Task: estimate the derived from a search for surface states (r²SCAN) result for chalcopyrite P<sub>2</sub>SnZn [I-42d] (remark: may differ on a face or cut of like energy).
Answer: semi-local surface gap normalised to the bulk value, E<sub>g</sub>,surf/E<sub>g</sub>,bulk 68 %

Task: estimate the hybrid DFT (HSE06) result for BaTa4O6 [P4/mmm].
Answer: atomic volume 13 A^3/atom

Q: What does RPBE give for the (110) surface plane of NbRe<sub>2</sub>Ti [Fm-3m]?
A: The N adsorption energy (RPBE) is -1.91 eV.

Q: What does r²SCAN+rVV10 give for rock-salt ZnO [Fm-3m] (remark: or more)?
A: The minimum interband spacing to the next-higher band over near-edge electron states is 5.00 eV and the splitting between the lowest and next conduction bands at the conduction band minimum is 5.00 eV.

Q: What does DFT (r2SCAN) give for AlCuS<sub>4</sub>Zn<sub>2</sub> [I-42m]?
A: The calculated density is 3.83 g cm⁻³, the decomposition energy (negative if stable) is 1 meV atom⁻¹ and the cohesive energy (E<sub>coh</sub>) is 3.76 eV per atom.

Task: estimate the r²SCAN+rVV10 result for AlCo<sub>2</sub>Fe<sub>2</sub> [R-3m].
Answer: calculated density 7.40 g cm⁻³, decomposition energy (negative if stable) 42 meV atom⁻¹, cohesive energy (E<sub>coh</sub>) 4.99 eV per atom and electronic DOS g(E<sub>F</sub>) 0.40 per eV per atom

Q: What does r²SCAN+rVV10 give for F<sub>5</sub>Na<sub>2</sub>V [P2<sub>1</sub>/c]?
A: The atomic volume is 12 A^3/atom.

Task: estimate the DFT (r2SCAN) result for the (11-21) surface plane of CoGaZr [P-62m] (remark: on the CoGa side of (11−21), O next to Zr, H to Co and Zr).
Answer: ΔE‡_diss(H<sub>2</sub>O*, r²SCAN) 0.50 eV, H<sub>2</sub>O dissociated-state energy with the fragments next to each other (r2SCAN meta-GGA) -2.23 eV and r2SCAN transition-state energy for H<sub>2</sub>O dissociation -0.551 eV

Task: estimate the DFT (r2SCAN) result for Ga<sub>16</sub>O<sub>41</sub>Ra<sub>16</sub> [P1] (spin polarization neglected).
Answer: formation energy from the elements -2.4 eV per atom

Task: estimate the vdW-DF3-opt2, for its lowest face result for CsRhP [P4/nmm].
Answer: surface energy 0.13 J m⁻² and Φ 2.33 eV

Task: estimate the DFT (r2SCAN) result for Na<sub>2</sub>O<sub>6</sub>SnTe [P2<sub>1</sub>/c].
Answer: splitting between the lowest and next conduction bands at the conduction band minimum 2.75 eV, smallest energy separation to the next band among states near the valence band maximum 0.00 eV, m<sub>h</sub>* along the lightest direction 3.47 mₑ, hole effective mass in the heaviest direction 6.18 mₑ, energy separation between the VBM and the opposite-spin valence band edge 0.00 eV and VB1–VB2 splitting at the VBM 0.01 eV

Q: What does r²SCAN+rVV10 give for BeP<sub>2</sub>Si [I-42d]?
A: The atomic volume is 17 A^3/atom.